DFT results

At the r2SCAN+rVV10 on rev-vdW-DF2 geometries level, an ordered monolayer of the silanetriol C4H12O3Si (O-H* + R-Si(OH)3 → O-Si(OH)2R* + H2O, R = butyl) on hydroxylated rutile SnO2(110), with 4.7 terminal OH and 4.7 bridging OH per nm² (remark: not checked against measurements; sensitive to the slab's thickness; the silanes aren't cross-linked; a small difference, which magnifies errors; at one density or more, includes a rearrangement of the surface) shows a ΔE per added molecule (3.11 → 4.66 molecules/nm², ΔE < 0 favorable) of -0.4 eV. At the rev-vdW-DF2 level, an ordered monolayer of the phosphonic acid C18H39O3P (R-PO(OH)2 → RPO3H* + ½ H2, R = octadecyl) on clean NiAl(110) surface (remark: not checked against measurements; a small difference, which magnifies errors) shows a ΔE per added molecule (3.46 → 4.33 molecules/nm², ΔE < 0 favorable) of -4.4 eV. At the rev-vdW-DF2 level, an ordered monolayer of the alcohol C12H26O (R-OH → RO* + ½ H2, R = dodecyl) on (111) face of bare iridium (remark: not checked against measurements; a thicker slab probably binds a little more strongly; a small difference, which magnifies errors) shows a ΔE per added molecule (3.93 → 4.49 molecules/nm², ΔE < 0 favorable) of -0.6 eV and a ΔE per added molecule (4.49 → 5.24 molecules/nm², ΔE < 0 favorable) of -0.4 eV. According to optB88-vdW on rev-vdW-DF2 geometries, an ordered monolayer of the carboxylic acid C12H24O3 (R-COOH → RCOO* + H*, R = 11-hydroxyundecyl, H* on a surface anion) on bare ($\bar{1}$11)-oriented monoclinic ZrO$_{2}$ surface (remark: not checked against measurements; a small difference, which magnifies errors) has a ΔE per added molecule (2.25 → 4.51 molecules/nm², ΔE < 0 favorable) of -3.2 eV.